DFT results

zinc blende gallium(III) arsenide, tantalum interstitial defect (Ta_i), net spin 3 μB at charge +2 and 2 μB at charge +1 by DFT (r2SCAN) (remark: such values missed their lab check) -> Franck–Condon relaxation energy in charge state +2 after a vertical transition from charge state +1 0.17 eV, dimensionless Huang–Rhys coupling constant S for the defect relaxing in charge state +2 from its charge +1 geometry 12, effective phonon energy at charge +2, +2/+1 configuration coordinate 14 meV, Franck–Condon relaxation energy in charge state +1 after a vertical transition from charge state +2 0.17 eV, dimensionless Huang–Rhys coupling constant S for the defect relaxing in charge state +1 from its charge +2 geometry 10, effective phonon energy at charge +1, +2/+1 configuration coordinate 16 meV
β-Ga2O3 (C2/m), S on O's site next to a vacancy of Ga, on the Ga site with 4 O neighbours at a mean 1.84 Å and the O site with 3 Ga neighbours at a mean 1.91 Å, net spin 0 μB at charge -1 and 1 μB at charge -2, in a metastable form at charge -1 by HISS (remark: the same atoms are lower as another defect; a lower electronic state was found; one charge is never the lowest (negative U); from an extrapolated curve; such values missed their lab check) -> Franck–Condon relaxation energy in charge state -2 after a vertical transition from charge state -1 3.59 eV
baddeleyite-type hafnium dioxide, silicon–tungsten defect pair (Si_Hf–W_Hf), net spin 2 μB at charge -2 and 1 μB at charge -3, in a metastable form at charge -2 by DD-r2SCAN (remark: the pair isn't bound at some charges; such values missed their lab check) -> Franck–Condon relaxation energy in charge state -2 after a vertical transition from charge state -3 0.86 eV, dimensionless Huang–Rhys coupling constant S for the defect relaxing in charge state -2 from its charge -3 geometry 18, effective phonon energy at charge -2, -2/-3 configuration coordinate 40 meV, Franck–Condon relaxation energy in charge state -3 after a vertical transition from charge state -2 0.76 eV, dimensionless Huang–Rhys coupling constant S for the defect relaxing in charge state -3 from its charge -2 geometry 17, effective phonon energy at charge -3, -2/-3 configuration coordinate 37 meV
diamond cubic elemental silicon, germanium–platinum defect pair (Ge_Si–Pt_Si), net spin 1 μB at charge +1 and 0 μB at charge 0 by DD-r2SCAN (remark: the spin is unsure; the pair isn't bound at some charges; such values missed their lab check) -> Franck–Condon relaxation energy in charge state +1 after a vertical transition from charge state 0 0.15 eV, dimensionless Huang–Rhys coupling constant S for the defect relaxing in charge state +1 from its charge 0 geometry 14, effective phonon energy at charge +1, +1/0 configuration coordinate 10 meV, Franck–Condon relaxation energy in charge state 0 after a vertical transition from charge state +1 0.17 eV, dimensionless Huang–Rhys coupling constant S for the defect relaxing in charge state 0 from its charge +1 geometry 11, effective phonon energy at charge 0, +1/0 configuration coordinate 16 meV
diamond-cubic germanium (No. 227), vacancy–vacancy defect pair (V_Ge–V_Ge), net spin 1 μB at charge -1 and 2 μB at charge -2 by DD-r2SCAN (remark: the spin is unsure; a lower electronic state was found; less sure for a partly filled level; depends on the cell's size; such values missed their lab check) -> Franck–Condon relaxation energy in charge state -1 after a vertical transition from charge state -2 0.02 eV, dimensionless Huang–Rhys coupling constant S for the defect relaxing in charge state -1 from its charge -2 geometry 1.5, effective phonon energy at charge -1, -1/-2 configuration coordinate 10 meV, Franck–Condon relaxation energy in charge state -2 after a vertical transition from charge state -1 0.02 eV, dimensionless Huang–Rhys coupling constant S for the defect relaxing in charge state -2 from its charge -1 geometry 1.7, effective phonon energy at charge -2, -1/-2 configuration coordinate 11 meV
α-quartz silicon dioxide, phosphorus–vacancy defect pair (P_Si–V_Si), net spin 1 μB at charge 0 and 0 μB at charge -1, in a metastable form at charge 0 by DFT (r2SCAN) (remark: such values missed their lab check) -> Franck–Condon relaxation energy in charge state 0 after a vertical transition from charge state -1 1.05 eV, Franck–Condon relaxation energy in charge state -1 after a vertical transition from charge state 0 1.84 eV
wurtzite GaN (P63mc), Cd on Ga's site next to a vacancy of Ga, net spin 2 μB at charge -2 and 1 μB at charge -3 by hybrid DFT (HSE06) (remark: the pair isn't bound at some charges; such values missed their lab check) -> Franck–Condon relaxation energy in charge state -2 after a vertical transition from charge state -3 0.53 eV, dimensionless Huang–Rhys coupling constant S for the defect relaxing in charge state -2 from its charge -3 geometry 13, effective phonon energy at charge -2, -2/-3 configuration coordinate 35 meV, Franck–Condon relaxation energy in charge state -3 after a vertical transition from charge state -2 0.63 eV, dimensionless Huang–Rhys coupling constant S for the defect relaxing in charge state -3 from its charge -2 geometry 14, effective phonon energy at charge -3, -2/-3 configuration coordinate 39 meV
3C-SiC (F-43m), Pt on Si's site, net spin 1 μB at charge +1 and 2 μB at charge 0 by DFT (r2SCAN) (remark: the spin is unsure; such values missed their lab check) -> Franck–Condon relaxation energy in charge state +1 after a vertical transition from charge state 0 0.25 eV, dimensionless Huang–Rhys coupling constant S for the defect relaxing in charge state +1 from its charge 0 geometry 3.9, effective phonon energy at charge +1, +1/0 configuration coordinate 54 meV, Franck–Condon relaxation energy in charge state 0 after a vertical transition from charge state +1 0.26 eV, dimensionless Huang–Rhys coupling constant S for the defect relaxing in charge state 0 from its charge +1 geometry 3.9, effective phonon energy at charge 0, +1/0 configuration coordinate 57 meV
wurtzite AlN (P63mc), Zn on Al's site next to a vacancy of Al, net spin 2 μB at charge 0 and 3 μB at charge -1 by HISS (remark: the spin is unsure; may be a broken-symmetry spin state; such values missed their lab check) -> Franck–Condon relaxation energy in charge state 0 after a vertical transition from charge state -1 0.84 eV, dimensionless Huang–Rhys coupling constant S for the defect relaxing in charge state 0 from its charge -1 geometry 13, effective phonon energy at charge 0, 0/-1 configuration coordinate 57 meV, Franck–Condon relaxation energy in charge state -1 after a vertical transition from charge state 0 0.66 eV, dimensionless Huang–Rhys coupling constant S for the defect relaxing in charge state -1 from its charge 0 geometry 9.8, effective phonon energy at charge -1, 0/-1 configuration coordinate 57 meV
rutile SnO2 (P42/mnm), Co on Sn's site, net spin 1 μB at charge 0 and 2 μB at charge -1, in a metastable form at charge -1 by DD-r2SCAN (remark: a lower electronic state was found; such values missed their lab check) -> Franck–Condon relaxation energy in charge state 0 after a vertical transition from charge state -1 0.84 eV, dimensionless Huang–Rhys coupling constant S for the defect relaxing in charge state 0 from its charge -1 geometry 15, effective phonon energy at charge 0, 0/-1 configuration coordinate 47 meV, Franck–Condon relaxation energy in charge state -1 after a vertical transition from charge state 0 0.99 eV, dimensionless Huang–Rhys coupling constant S for the defect relaxing in charge state -1 from its charge 0 geometry 18, effective phonon energy at charge -1, 0/-1 configuration coordinate 50 meV
wurtzite ZnO (P63mc), Mo on Zn's site, net spin 1 μB at charge +3 and 2 μB at charge +2 by DFT (r2SCAN) (remark: from an extrapolated curve; such values missed their lab check) -> Franck–Condon relaxation energy in charge state +2 after a vertical transition from charge state +3 0.89 eV, dimensionless Huang–Rhys coupling constant S for the defect relaxing in charge state +2 from its charge +3 geometry 25
2H-WS2 (P63/mmc), interstitial H, net spin 1 μB at charge 0 and 0 μB at charge -1 by DFT (r2SCAN) (remark: such values missed their lab check) -> Franck–Condon relaxation energy in charge state 0 after a vertical transition from charge state -1 0.09 eV, dimensionless Huang–Rhys coupling constant S for the defect relaxing in charge state 0 from its charge -1 geometry 4.0, effective phonon energy at charge 0, 0/-1 configuration coordinate 23 meV, Franck–Condon relaxation energy in charge state -1 after a vertical transition from charge state 0 0.10 eV, dimensionless Huang–Rhys coupling constant S for the defect relaxing in charge state -1 from its charge 0 geometry 4.0, effective phonon energy at charge -1, 0/-1 configuration coordinate 25 meV
β-trisilicon tetranitride (No. 176), titanium–hydrogen defect pair (Ti_Si–H_i), net spin 1 μB at charge -2 and 0 μB at charge -3, in a metastable form at charge -2 by DD-r2SCAN (remark: a lower electronic state was found; the pair isn't bound at some charges; such values missed their lab check) -> Franck–Condon relaxation energy in charge state -2 after a vertical transition from charge state -3 1.44 eV, dimensionless Huang–Rhys coupling constant S for the defect relaxing in charge state -2 from its charge -3 geometry 28, effective phonon energy at charge -2, -2/-3 configuration coordinate 47 meV, Franck–Condon relaxation energy in charge state -3 after a vertical transition from charge state -2 1.26 eV, dimensionless Huang–Rhys coupling constant S for the defect relaxing in charge state -3 from its charge -2 geometry 23, effective phonon energy at charge -3, -2/-3 configuration coordinate 48 meV
baddeleyite (zirconium oxide), titanium substitutional on zirconium (Ti_Zr), net spin 1 μB at charge -1 and 2 μB at charge -2 by DD-r2SCAN (remark: from an extrapolated curve; such values missed their lab check) -> Franck–Condon relaxation energy in charge state -2 after a vertical transition from charge state -1 0.81 eV, dimensionless Huang–Rhys coupling constant S for the defect relaxing in charge state -2 from its charge -1 geometry 13
cubic yttrium(III) oxide, aluminum substitutional on yttrium (Al_Y), on the Y site with 6 O neighbours at a mean 2.28 Å, net spin 2 μB at charge +2 and 1 μB at charge +1 by DD-r2SCAN (remark: such values missed their lab check) -> Franck–Condon relaxation energy in charge state +2 after a vertical transition from charge state +1 1.26 eV, dimensionless Huang–Rhys coupling constant S for the defect relaxing in charge state +2 from its charge +1 geometry 33, effective phonon energy at charge +2, +2/+1 configuration coordinate 34 meV, Franck–Condon relaxation energy in charge state +1 after a vertical transition from charge state +2 1.37 eV, dimensionless Huang–Rhys coupling constant S for the defect relaxing in charge state +1 from its charge +2 geometry 33, effective phonon energy at charge +1, +2/+1 configuration coordinate 36 meV
A-type lanthanum(III) oxide, carbon substitutional on lanthanum (C_La), net spin 1 μB at charge -4 and 0 μB at charge -5 by HISS (remark: the same atoms are lower as another defect; an unsure charge correction; such values missed their lab check) -> Franck–Condon relaxation energy in charge state -4 after a vertical transition from charge state -5 1.10 eV, dimensionless Huang–Rhys coupling constant S for the defect relaxing in charge state -4 from its charge -5 geometry 51, effective phonon energy at charge -4, -4/-5 configuration coordinate 17 meV, Franck–Condon relaxation energy in charge state -5 after a vertical transition from charge state -4 1.05 eV, dimensionless Huang–Rhys coupling constant S for the defect relaxing in charge state -5 from its charge -4 geometry 37, effective phonon energy at charge -5, -4/-5 configuration coordinate 23 meV